DFT (r2SCAN) gives GaIn3Se3Te [Pm] (remark: doubtful) a CBM effective mass of 0.27 m₀.
SOGGA gives AsMgPSi [I2_12_12_1] a CBM effective mass of 0.34 m₀.
GFN1-xTB (tight binding) gives C7Si5Ti2 [R3m] a CBM effective mass of 1.41 m₀.
hybrid DFT (HSE06) predicts that scheelite LuNbO4 [I4_1/a] (remark: doubtful) has a CBM effective mass of 2.17 m₀.
DFT (PBEsol) predicts that Pb2S3SeZn2 [Pm] has a CBM effective mass of 0.45 m₀.
DFT (r2SCAN) gives AgGa2LiS4 [I-42m] a CBM effective mass of 0.26 m₀.
SOGGA gives CuKLi2O2 [I4/mmm] (remark: doubtful) a CBM effective mass of 0.83 m₀.
TASK gives AlPOS3 [P1] (remark: doubtful) a CBM effective mass of 1.06 m₀.
WC gives Be2P2Sr [I4/mmm] a CBM effective mass of 0.28 m₀.
DFT-LDA gives Bi4S3Sb2 [P-3m1] a CBM effective mass of 0.08 m₀.
DFT (PBEsol) predicts that CsGeIO6 [P312] has a CBM effective mass of 0.60 m₀.
DFT (r2SCAN) gives BaCa3Se4 [P4/mmm] a CBM effective mass of 0.42 m₀.